According to LDA, BaCuP (P63/mmc) has a density of states within about 0.2 eV of the Fermi level of 0.211 states/eV per atom. According to WC, a (110) slab of V3GeN (Cmcm) (thickness t = 11.5 Å) has a density of states within about 0.2 eV of the Fermi level of 0.824 states/eV per atom. At the r²SCAN level, the (11-20) surface of eta-Hf3N2 (R-3m) (6.4 Å film) shows a density of states within about 0.2 eV of the Fermi level of 0.644 states/eV per atom. At the BLYP level, ScHfCo2 (Fm-3m) shows a density of states within about 0.2 eV of the Fermi level of 0.563 states/eV per atom, a mean Fermi velocity of 4.326 10⁵ m/s, a spin polarisation near the Fermi level of 23.38 % and a largest spin moment on one atom of 0.661 μB. At the PBE level, FeCoNi (P3m1) shows a density of states within about 0.2 eV of the Fermi level of 1.188 states/eV per atom, a mean Fermi velocity of 2.523 10⁵ m/s, a spin polarisation near the Fermi level of -67.56 % and a largest spin moment on one atom of 2.418 μB. According to PBEsol, an isolated sheet of 1T-chromium ditelluride (4-layer) has a density of states within about 0.2 eV of the Fermi level of 0.546 states/eV per atom, a spin polarisation near the Fermi level of 51.75 % and a largest spin moment on one atom of 2.696 μB. At the r²SCAN level, a (001) slab of Nb2W3Mo2 (C2/m) (thickness t = 14.0 Å) shows a density of states within about 0.2 eV of the Fermi level of 0.671 states/eV per atom. According to PBEsol, a (010) slab of CoNiCu (Imm2) (thickness t = 9.0 Å) has a density of states within about 0.2 eV of the Fermi level of 1.284 states/eV per atom, a spin polarisation near the Fermi level of -76.35 % and a largest spin moment on one atom of 1.869 μB. At the PBE level, TaSi2C2Sn (P3m1) shows a density of states within about 0.2 eV of the Fermi level of 0.540 states/eV per atom. At the LDA level, the (001) surface of Pt (Fm-3m) (15.6 Å film) (remark: doubtful) shows a density of states within about 0.2 eV of the Fermi level of 1.843 states/eV per atom. At the LDA level, a (11-20) slab of HfMoN2 (P-6m2) (thickness t = 7.2 Å) (remark: doubtful) shows a density of states within about 0.2 eV of the Fermi level of 0.338 states/eV per atom. According to LDA, a thin (101)-oriented layer of Sr-122 (t ≈ 8 Å, outermost As atoms replaced with Bi) has a density of states within about 0.2 eV of the Fermi level of 0.986 states/eV per atom, a spin polarisation near the Fermi level of -14.37 % and a largest spin moment on one atom of 2.109 μB. According to r²SCAN, the (001) surface of Ni3Sn2Sb2 (C2/m) (10.2 Å film) has a density of states within about 0.2 eV of the Fermi level of 0.414 states/eV per atom. At the WC level, Li2AuGa (F-43m) shows a density of states within about 0.2 eV of the Fermi level of 0.296 states/eV per atom and a mean Fermi velocity of 10.33 10⁵ m/s. According to PBEsol, the (001) surface of rock-salt YS (Fm-3m) (5.5 Å film) has a density of states within about 0.2 eV of the Fermi level of 0.373 states/eV per atom. According to PBEsol, a thin (100)-oriented layer of vanadium dioxide (with a thickness of about 9 Å) has a density of states within about 0.2 eV of the Fermi level of 0.416 states/eV per atom, a spin polarisation near the Fermi level of 93.75 % and a largest spin moment on one atom of 1.352 μB.